DFT results

rev-vdW-DF2 gives the elementary step CH₃CH₂C(C)O* + * → CH₃CHC(C)O* + H* on Mo(321) (remark: this method missed its lab check) a barrier height from the adsorbed reactant to the transition state of 0.54 eV.

optB88-vdW//rev-vdW-DF2 gives the reaction Ru(PhEt)(chd)* → Ru(cyclo[C(CHCH3)CHCHCHCHCH])(chd)* + H* on Ru(0001) precovered with 7.5 NH per nm² (1.59 nm² cell, PhEt: ethylbenzene, chd: 1,3-cyclohexadiene) (remark: the same calculation in rev-vdW-DF2 missed its lab check on clean surfaces' barriers) a barrier height from the adsorbed reactant to the transition state of 0.92 eV.

r²SCAN+rVV10//rev-vdW-DF2 gives the elementary step CH₃CH₂OH* + * → CH₂CH₂OH* + H* on Rh(111) (remark: the same calculation in rev-vdW-DF2 missed its lab check; the slab's lower magnetic state isn't used) a barrier height from the adsorbed reactant to the transition state of 0.59 eV and a saddle-point energy with respect to the gaseous reactant of -0.36 eV.